Simulation summary

Q: What does DFT-PBEsol give for Co replacing Ni in HfNiSi2 [#129] (on 1 of 8 sublattice sites)?
A: The substitutional energy is 0.03 eV.

Task: estimate the DFT-PBEsol result for Hg replacing Zn (next to 7 Cu, 1 Pt and 6 Zn) in PtCu2Zn3 [#164] (on 1 of 18 sublattice sites).
Answer: substitutional energy 0.65 eV

Q: What does DFT-r2SCAN give for Cl replacing S (next to 2 Hg and 2 Zn) in MgHg3Zn2S6 [#8] (on 1 of 18 sublattice sites)?
A: The substitutional energy is 0.40 eV.

Q: What does DFT-PBEsol give for Bi substituting for Cd in CdAl2SnO6 [P-3m1] (1 in 4)?
A: The substitutional energy is -0.96 eV.

Q: What does DFT (LDA) give for Nb replacing Si in wurtz-stannite Cu2HgSiS4 (on 1 of 4 sublattice sites) (remark: doubtful: it includes the strain energy of another functional's geometry)?
A: The substitutional energy is 0.41 eV.

Q: What does MACE-MPA-0 (machine-learned potential) give for Sb replacing Te (site 1 of 2) in ordered HfSe1.5Te0.5 [#156] (on 1 of 8 sublattice sites) (remark: doubtful: it includes the strain energy of another functional's geometry)?
A: The substitutional energy is 1.48 eV.

Task: estimate the BLYP result for Bi substituting for Te (site 1 of 2) in Cd7S2Se3Te2 [Cm] (1 in 6) (remark: doubtful: it includes the strain energy of another functional's geometry).
Answer: substitutional energy 1.69 eV

Task: estimate the DFT-PBEsol result for Sb substituting for S (site 6 of 6) in Cd4Hg3S6Se [P1] (1 in 12).
Answer: substitutional energy 1.90 eV

Q: What does DFT-HSE06 give for Se substituting for Cl (site 2 of 2) in KLaIn2Cl6 [R3] (1 in 18) (remark: doubtful: it includes the strain energy of another functional's geometry)?
A: The substitutional energy is 2.12 eV.

Q: What does DFT-PBEsol give for Na replacing Ti in C15 TiCo2 (on 1 of 8 sublattice sites)?
A: The substitutional energy is 3.09 eV.

Q: What does DFT-PBEsol give for Ti replacing Y (site 3 of 3) in ordered Mg0.5Zn1.5Y [#164] (on 1 of 12 sublattice sites)?
A: The substitutional energy is 0.80 eV.

Task: estimate the DFT-r2SCAN result for Cd replacing In (site 3 of 6) in In6AsSb5 [#1] (on 1 of 18 sublattice sites) (remark: doubtful).
Answer: substitutional energy 0.61 eV

Q: What does DFT-HSE06 give for Sn replacing Si in MgPtSi [#62] (on 1 of 16 sublattice sites)?
A: The substitutional energy is 0.61 eV.

Q: What does DFT-HSE06 give for N replacing C in Ta4NbC4 [#87] (on 1 of 16 sublattice sites) (remark: doubtful: it includes the strain energy of another functional's geometry)?
A: The substitutional energy is -0.59 eV.

Task: estimate the DFT (LDA) result for Sb substituting for Ge in Pt2Ge [I4/mmm] (1 in 8) (remark: doubtful: it includes the strain energy of another functional's geometry).
Answer: substitutional energy 0.68 eV

Task: estimate the DFT-PBEsol result for Ni substituting for Ru in Ru3Ir [P63/mmc] (1 in 18).
Answer: substitutional energy 0.46 eV

Q: What does r²SCAN+rVV10 give for S replacing O in Sc6Al2O [#225] (on 1 of 4 sublattice sites)?
A: The substitutional energy is 3.29 eV.

Task: estimate the SG4 result for Sn replacing Ge (5-fold site) in LaCoGe3 [#107] (on 1 of 15 sublattice sites) (remark: doubtful: it includes the strain energy of another functional's geometry).
Answer: substitutional energy 0.57 eV

Task: estimate the DFT-HSE06 result for Cl substituting for F in rutile NiF2 [P42/mnm] (1 in 16).
Answer: substitutional energy 2.66 eV

Q: What does PET-MAD-S 1.6 (machine-learned potential) give for Se replacing Po in Pb2Bi2S3Po2 [#164] (on 1 of 8 sublattice sites) (remark: doubtful: it includes the strain energy of another functional's geometry)?
A: The substitutional energy is -0.55 eV.

Q: What does rMS-RPBEl give for I replacing S (site 2 of 3) in arsenic pentasulfide (As2S5) [#15] (on 1 of 20 sublattice sites) (remark: doubtful: it includes the strain energy of another functional's geometry)?
A: The substitutional energy is 0.04 eV.

Q: What does DFT (LDA) give for W replacing Ti in Ti6Al2O [#225] (on 1 of 24 sublattice sites) (remark: doubtful: it includes the strain energy of another functional's geometry)?
A: The substitutional energy is 0.92 eV.

Q: What does DFT-r2SCAN give for P replacing Te (next to 3 Cd and 1 Zn) in ordered Cd0.2Zn0.8Se0.4Te0.6 [#8] (on 1 of 9 sublattice sites)?
A: The substitutional energy is 1.07 eV.

Task: estimate the SevenNet-l3i5 (machine-learned potential) result for Ru replacing Fe in FeCo3Ni [#160] (on 1 of 7 sublattice sites).
Answer: substitutional energy 0.10 eV

Task: estimate the DFT-PBEsol result for Pb substituting for In in In2GaAl4P7 [Imm2] (1 in 4).
Answer: substitutional energy 1.64 eV

Task: estimate the vdW-DF-C09 result for Br replacing S in spinel Lu2FeS4 (on 1 of 16 sublattice sites) (remark: doubtful: it includes the strain energy of another functional's geometry).
Answer: substitutional energy 0.14 eV

Task: estimate the DFT-PBEsol result for As replacing S (site 3 of 4) in Hf3PtS8 [#12] (on 1 of 24 sublattice sites) (remark: doubtful: it includes the strain energy of another functional's geometry).
Answer: substitutional energy 2.21 eV

Q: What does PET-OMat-S (machine-learned potential) give for Ag replacing Pd in MgPt5Pd2 [#12] (on 1 of 8 sublattice sites)?
A: The substitutional energy is 0.29 eV.

Q: What does PET-OMAD-S (machine-learned potential) give for Al replacing Si (next to 3 Co and 6 Zr) in ZrCoSi [#11] (on 1 of 12 sublattice sites)?
A: The substitutional energy is 1.65 eV.

Q: What does DFT-r2SCAN give for W substituting for Ge in chalcopyrite CdGeAs2 [I-42d] (1 in 8)?
A: The substitutional energy is 1.90 eV.

Task: estimate the optB86b-vdW result for Mg replacing Sc in ScHfSb [#129] (on 1 of 8 sublattice sites) (remark: doubtful: it includes the strain energy of another functional's geometry).
Answer: substitutional energy 0.95 eV

Q: What does DFT-PBEsol give for Hf replacing Zr in ZrCuGa [#216] (on 1 of 8 sublattice sites)?
A: The substitutional energy is 0.24 eV.